Within PBEsol ΔSCF on r2SCAN+rVV10 geometries, an I atom (bonded to Hf; one of 3 alike) of intact adsorbed HfI4 on amorphous Al2O3 with 7.2 OH per nm² (coverage 0.90 per nm²) (remark: not checked against measurements; one small patch, and a learned potential made the glass; the surface is metastable, as it has a lower form; a bond of the surface opens) is found to have a core-level I 3d5/2 binding-energy shift (relative to I bonded to Hf in gaseous HfI4) of -2.90 eV.

Within RPBE, AlB2-type ScB2 (remark: not checked against measurements) is found to have a squared Drude plasma energy (along a) of 31.1 eV² and a squared Drude plasma energy (along c) of 27.4 eV².